DFT results

PBEsol ΔSCF on r2SCAN+rVV10 geometries gives a surface Cu atom (bonded to H and 8 Cu, and to Si of the adsorbate; 0.1 Å above the adsorbate-free surface's top heavy atom; one of 2 alike) beside intact adsorbed SiH4 on adsorbate-free Cu(100) (adsorption density 0.99 nm⁻²) (remark: its lab check passed, but had no case like this; at best metastable, as a reacted form is lower) a Cu 2p3/2 binding energy (referenced to the Fermi level, calibrated to one measured line) of 933.22 eV and a Cu 2p3/2 chemical shift referenced to the substrate's own Cu 2p3/2 line of 0.40 eV.